DFT results

InAlN2 [No. 31] by r2SCAN -> calculated density 5.529 g cm⁻³, mean nearest-neighbor separation 1.945 Å, a 3.295 Å, cell length b 5.861 Å, lattice parameter c 5.281 Å, average In-site bond length (4 nearest neighbors) 2.143 Å
LuYH4 [No. 123], SL with (m, n) = (1, 1) by optB88-vdW -> DOS within ~0.4 eV of EF 0.215 states/eV per atom
AlGa2MgCa [No. 119] by r2SCAN+D3(BJ) (remark: doubtful: it includes the strain energy of another functional's geometry) -> E_form -0.43 eV per atom
BaPd2P4 [I4/mmm] by LAK (remark: doubtful: it includes the strain energy of another functional's geometry) -> E_form -0.66 eV per atom